Calculated properties

Within r2SCAN+rVV10, zirconium monosulfide [P4/nmm, No. 129] is found to have an E_form of -1.71 eV per atom. La2O7C2 [P4_2/m, No. 84] was studied in r2SCAN+rVV10, where its net magnetization equals 0.00 μB/atom.